Computed values

## Ti2CoPd in P4/mmm, (110) surface, 7.9 Å film
r2SCAN results
remark: doubtful
mean nearest-neighbor separation: 2.541 Å
slab thickness d between the centres of the outermost atoms: 6.292 Å
shortest interatomic distance: 2.434 Å